compound & symmetry & case & functional & remark & substitution energy E_sub [eV] \\
\hline
Ba2AuO2Cl & R-3m, rhombohedral & Se_Cl center, substituted fraction x = 1/7 & BEEF-vdW & doubtful: it includes the strain energy of another functional's geometry & 2.88 \\
AgCuCdSiS4 & I-4 & Sb substituting for Cd, 1 in 4 & r²SCAN & - & 2.61 \\
Y4P3Se & I4/mmm, tetragonal & Bi_Y center (next to 5 P and 1 Se), substituted fraction x = 1/16 & HSE & - & 4.70 \\
TaVW4Mo2 & P-4m2 & Nb substituting for Ta, 1 in 4 & PET-MAD-S 1.6 (machine-learned potential) & - & 0.14 \\
InAl5As5Sb & Pm, monoclinic & Se_As center (site 2 of 5), substituted fraction x = 1/20 & MACE-MPA-0 (machine-learned potential) & - & -0.38 \\
Ta3MoS6Se2 & Imm2 & Bi substituting for Ta (next to 4 S and 2 Se), 1 in 6 & r²SCAN & doubtful: it includes the strain energy of another functional's geometry & 5.26 \\
Fe5Al2Si & Fmmm, orthorhombic & Ge_Al center, substituted fraction x = 1/8 & r²SCAN & doubtful: the cells may be in different spin or electronic states, so their differences needn't come from the stated change & 0.15 \\
Y6PtIn2 & P-62m, hexagonal & Hf_Y center (14-fold site), substituted fraction x = 1/18 & r²SCAN & - & 0.45 \\